DFT results

Task: estimate the RPBE result for diffusion of the pair of substitutional Ta and a vacancy on Al sites along the (211) twin boundary in θ-CuAl2 (remark: not checked against measurements).
Answer: ΔE_seg (reference: same defect in bulk CuAl2, negative = segregation favored) -0.45 eV